DFT results

Zr3CoN (Cmcm, orthorhombic) was studied in r2SCAN, where its shear modulus equals 88.8 GPa, its Young's modulus of elasticity equals 225 GPa, its transverse contraction ratio equals 0.26, its mass density equals 7.12 g/cc, its bulk modulus under hydrostatic loading equals 159 GPa and its universal anisotropy index A^U equals 0.16.

Y6As2PTe3 (C2/m) was studied in r²SCAN+rVV10, where its shear modulus equals 48.7 GPa, its Young's modulus of elasticity equals 120 GPa, its transverse contraction ratio equals 0.24, its mass density equals 5.76 g/cc, its bulk modulus under hydrostatic loading equals 75.8 GPa and its universal anisotropy index A^U equals 0.86.